Ge<sub>3</sub>K<sub>2</sub>Sr<sub>14</sub>Te<sub>9</sub> in P1
functional: r2SCAN+rVV10
calculated bandgap: 1.4 eV

Ca2ErTaO6 in P21/c
functional: HSE06
remark: 4f levels left out
calculated bandgap: 5.7 eV